Calculated properties

We ran MACE-MPA-0 (machine-learned potential) on orthorhombic PtIrGeSi (#31) (remark: without LO-TO splitting) and found that its highest phonon wavenumber at q = 0 (without LO–TO splitting) is 369 cm-1.
When CoAg2Cu (P4mm) is calculated with EAM (force field) (remark: without LO-TO splitting), the highest phonon wavenumber at q = 0 (without LO–TO splitting) is 238 cm-1.
We ran EAM (force field) on rhombohedral Al4Cu2Ni (#160) (remark: without LO-TO splitting) and found that its highest phonon wavenumber at q = 0 (without LO–TO splitting) is 290 cm-1.
We ran PET-MAD-S 1.6+D3(BJ) (machine-learned potential) on CdHg4Se4Te (Imm2) (remark: without LO-TO splitting) and found that its highest phonon wavenumber at q = 0 (without LO–TO splitting) is 176 cm-1.